DFT results

| Formula | Case | Theory | Remark | Binding energy (positive if bound) relative to a free CH3 radical, charge 0 before and after [eV] | Binding energy of CH3 (positive for bound) referenced to the free CH3 radical, E_F at the valence-band maximum of Si [eV] | E_b relative to an isolated CH3 radical (positive if bound), E_F at midgap of Si [eV] | Binding energy relative to an isolated CH3 radical (positive if bound), E_F at the Si conduction-band minimum [eV] |
|---|---|---|---|---|---|---|---|
| a Si dangling bond (backed by two Si and one O) with added CH3 near the interface of HfO2 on Si(001) | 0.5 Å into the Si from interface 1, the upper (001) face of Si against HfO2 | r2SCAN | one site in one model; the site was built around H, so may be tight; a lower structure may be missing; not checked against measurements | 2.82 | 2.82 | 2.82 | 2.82 |